DFT results

Mg2Cd4S3Se3 (space group P3m1), under an applied pressure of 8 GPa / WC / directionally averaged hole effective mass (harmonic mean): 0.376 mₑ
GaBiO4 (space group P3121), biaxially strained by +1.5% in the (0001) plane / PBE (remark: doubtful) / directionally averaged hole effective mass (harmonic mean): 5.459 mₑ
cadmium(II) sulfide (space group P63mc) / LDA / directionally averaged hole effective mass (harmonic mean): 0.262 mₑ; vs measured: CdS (wurtzite, P63mc): hole mass = 0.8 m_e
Ge2CO6 (space group C2), +4.5% [010]/[100] shear strain / r²SCAN / directionally averaged hole effective mass (harmonic mean): 3.549 mₑ
KLaTi2O6 (space group P4/mmm) / AM05 (remark: doubtful) / directionally averaged hole effective mass (harmonic mean): 1.206 mₑ
ordered PbS0.6Te0.4 (space group R-3m) / PBE (remark: doubtful) / directionally averaged hole effective mass (harmonic mean): 0.134 mₑ
CsRbSiBrI5 (space group Imm2), biaxially strained by +2.4% in the (001) plane / GLLB-SC (remark: doubtful) / directionally averaged hole effective mass (harmonic mean): 1.005 mₑ
InGaAl2N4 (space group Pm), +2% biaxial strain in the (001) plane, other dimensions held / WC / directionally averaged hole effective mass (harmonic mean): 0.495 mₑ
tantalum(V) oxide (space group Cmmm), +4.5% [010]/[100] shear strain / LDA / directionally averaged hole effective mass (harmonic mean): 1.924 mₑ / E(ε) − E(0): 1.065 meV per atom / shearing stress: 0.569 GPa
BaSrHf2O6 (space group Imm2), under an applied pressure of 20 GPa / GLLB-SC (remark: doubtful) / directionally averaged hole effective mass (harmonic mean): 0.940 mₑ
Ca2Bi2O5 (space group P21/c) / PBEsol / directionally averaged hole effective mass (harmonic mean): 0.866 mₑ
ordered Sn0.5Ge0.5C (space group Cm), biaxially strained by +0.5% in the (001) plane / rev-vdW-DF2 / directionally averaged hole effective mass (harmonic mean): 0.389 mₑ
CsCrP2Se7 (space group C2) / PBE / directionally averaged hole effective mass (harmonic mean): 3.534 mₑ / maximum site-projected spin moment: 2.843 Bohr magnetons
H2CdGeO4 (space group Pm), biaxially strained by -1% in the (001) plane / PBEsol / directionally averaged hole effective mass (harmonic mean): 1.528 mₑ / E(ε) − E(0): 1.517 meV per atom / average of the two in-plane principal stresses (tension taken as positive): -2.365 GPa
ordered K2Te0.75Se0.25 (space group Pm-3m) / WC (remark: doubtful) / directionally averaged hole effective mass (harmonic mean): 2.445 mₑ
vacancy-ordered double perovskite Cs2SnCl6 (space group Fm-3m) / PBEsol (remark: doubtful) / directionally averaged hole effective mass (harmonic mean): 1.672 mₑ
β-Mg2P2O7 (space group C2/m), +0.8% biaxial strain in the (001) plane / PBEsol / directionally averaged hole effective mass (harmonic mean): 2.165 mₑ / E(ε) − E(0): 0.597 meV per atom / average of the two in-plane principal stresses (tension taken as positive): 1.439 GPa
ordered Sn0.75Si0.25O2 (space group Pmm2) / SCAN / directionally averaged hole effective mass (harmonic mean): 1.679 mₑ
InGa5Te6, sheet, +1.2% biaxial strain in its plane / LDA / directionally averaged hole effective mass (harmonic mean): 0.407 mₑ
ordered Sn0.5Si0.5O2 (space group C2) / LDA (remark: doubtful) / directionally averaged hole effective mass (harmonic mean): 6.421 mₑ
TlI-type tin(II) sulfide / rev-vdW-DF2 (remark: doubtful) / directionally averaged hole effective mass (harmonic mean): 0.133 mₑ; vs measured: SnS (orthorhombic, Pnma): hole mass = 0.95 m_e (density-of-states)
K2PbSnBr6 (space group P4/mmm) / PBE / directionally averaged hole effective mass (harmonic mean): 0.111 mₑ
TiGeSi2O8 (space group Immm), biaxially strained by -1% in the (100) plane / PBEsol / directionally averaged hole effective mass (harmonic mean): 1.411 mₑ / E(ε) − E(0): 2.530 meV per atom / average of the two in-plane principal stresses (tension taken as positive): -4.520 GPa
GeSi7C8 (space group P3m1), +1% uniaxial strain along [0001] / r2SCAN+rVV10 / directionally averaged hole effective mass (harmonic mean): 0.585 mₑ / E(ε) − E(0): 1.767 meV per atom / stress along the uniaxial loading direction (positive for tension): 5.476 GPa
Pb3HgS4 (space group R-3m) / LDA / directionally averaged hole effective mass (harmonic mean): 0.339 mₑ
CaPbZr2O6 (space group P4/mmm) / PBEsol (remark: doubtful) / directionally averaged hole effective mass (harmonic mean): 1.780 mₑ
ordered Zr0.25Ti0.75O2 (space group C222), uniaxial [001] strain of +1% / GFN1-xTB (tight binding) (remark: doubtful) / directionally averaged hole effective mass (harmonic mean): 3.247 mₑ
calcium sulphate (space group F-43m), uniaxial [111] strain of -1% / r²SCAN (remark: doubtful) / directionally averaged hole effective mass (harmonic mean): 4.039 mₑ
Mg2SnGeO6 (space group R3) / LDA / directionally averaged hole effective mass (harmonic mean): 1.820 mₑ
lithium ditungstate (space group P-1), biaxially strained by +2% in the (001) plane / optB88-vdW (remark: doubtful) / directionally averaged hole effective mass (harmonic mean): 4.592 mₑ
cubic BaZrO3 (space group Pm-3m) / LAK (remark: doubtful) / directionally averaged hole effective mass (harmonic mean): 1.320 mₑ
SnPt2S2Te3Se, 2D slab, -1.2% uniaxial strain along the shortest lattice vector / r²SCAN (remark: doubtful) / directionally averaged hole effective mass (harmonic mean): 0.632 mₑ